Calculations on amorphous Hf64Sc36 oxide with r2SCAN+rVV10 (remark: a learned potential made the glass) yield a harmonic lattice specific heat C_V at 500 K of 0.394 kJ/(kg K) and a harmonic lattice specific heat C_V at 600 K of 0.407 kJ/(kg K).

Calculations on amorphous Zr67Hf33 oxide with DFT (r2SCAN) (remark: a learned potential made the glass) yield a total dielectric constant (electronic + ionic) of 23.439.